Calculated properties

* RbTl$_{2}$HoBr$_{6}$ in R3, #146: r²SCAN+rVV10 (remark: 4f levels left out) calculated band gap 4.28 eV
* V$_{6}$WFe in Amm2, #38: r²SCAN calculated band gap 0.00 eV
* Sr$_{3}$Mg$_{2}$Cu$_{2}$Sb$_{4}$ in P-3m1, #164: r²SCAN+rVV10 calculated band gap 0.46 eV
* Ag$_{3}$Pd$_{3}$Te$_{8}$ in R-3m, #166: r²SCAN+rVV10 calculated band gap 0.00 eV